PBE gives LaScSi2O7 [C2, #5] (-3% equibiaxial strain in (001)) (remark: doubtful) a hole effective mass m_h* harmonically averaged over directions of 1.691 m_e. PBE predicts that LAO [I4/mcm, #140] has a hole effective mass m_h* harmonically averaged over directions of 1.401 m_e. PBE gives Zr2Si3O10 [C2, #5] (remark: doubtful: it relaxed to a cell whose proportions differ from the given one's by over 8%) a hole effective mass m_h* harmonically averaged over directions of 2.906 m_e. LDA gives LaYSc2O6 [P-3m1] (+2% biaxial strain in the (10-10) plane) a hole effective mass m_h* harmonically averaged over directions of 1.496 m_e. PBE predicts that Cs2NaF3 [P-3m1] (remark: doubtful) has a hole effective mass m_h* harmonically averaged over directions of 2.389 m_e. GLLB-SC predicts that scandium aluminate [R3c, #161] (+3% equibiaxial strain in (0001)) has a hole effective mass m_h* harmonically averaged over directions of 1.072 m_e. PBEsol gives ordered Hf0.5Ti0.5O2 [C2/m, #12] (uniaxially strained by +3% along [010], zero transverse strain) (remark: doubtful) a hole effective mass m_h* harmonically averaged over directions of 1.862 m_e. PBEsol predicts that CuPt-ordered Ga0.5Al0.5As (+1.5% [0001] uniaxial strain) has a hole effective mass m_h* harmonically averaged over directions of 0.130 m_e, a strain energy of 1.976 meV per atom and a tension-positive uniaxial stress of 1.864 GPa. PBE predicts that ordered In0.25Al0.75Sb [Pmm2, #25] has a hole effective mass m_h* harmonically averaged over directions of 0.119 m_e. PBEsol gives Sc3AlN4 [P-43m] (-0.75% uniaxial strain along [110]) a hole effective mass m_h* harmonically averaged over directions of 1.922 m_e, a strain energy of 0.345 meV per atom and a tension-positive uniaxial stress of -1.082 GPa. r²SCAN predicts that Pb3ZrHf2O9 [Cm] (remark: doubtful) has a hole effective mass m_h* harmonically averaged over directions of 0.866 m_e. PBE predicts that rutile GeO2 [P42/mnm] has a hole effective mass m_h* harmonically averaged over directions of 1.244 m_e. LDA predicts that Li2GaAlO4 [C2/m, #12] (remark: doubtful) has a hole effective mass m_h* harmonically averaged over directions of 1.148 m_e. LDA predicts that zinc-blende CdTe [F-43m] has a hole effective mass m_h* harmonically averaged over directions of 0.110 m_e. When it is measured, the hole mass is 0.72 m_e. optB86b-vdW gives ordered Li3P0.5As0.5 [P-6m2, #187] a hole effective mass m_h* harmonically averaged over directions of 0.541 m_e. LDA predicts that CaAg2GeO4 [I-42m, #121] (+0.8% [100] uniaxial strain) (remark: doubtful) has a hole effective mass m_h* harmonically averaged over directions of 2.576 m_e.